First-principles data

Compound, Symmetry, Case, Method, Result
(010)-oriented orthorhombic TaWSi₄ surface, Cmmm, 15.9 Å film, GGA-PBEsol, density of states within about 0.2 eV of the Fermi level 0.362 states/eV per atom
tetragonal LiSbO₂, P4mm, "sheet, 3 layers", rev-vdW-DF2, electron effective mass 0.37 electron masses
rutile SnO2, P42/mnm, "(100) surface, 4.8 Å film", PET-OMAD-S (machine-learned potential), surface energy 1.28 J/m²
(001)-oriented B11 ZrAg surface, P4/nmm, 13.1 Å film, r2SCAN meta-GGA, density of states within about 0.2 eV of the Fermi level 1.004 states/eV per atom